Simulation summary

rhombohedral Sc₈As₃PSe₄ (R3̄m, rhombohedral); r2SCAN+D3(BJ) (remark: doubtful: it includes the strain energy of another functional's geometry); mixing enthalpy with respect to R3̄m Sc₂AsSe and R3̄m Sc₂PSe 1.538 meV/atom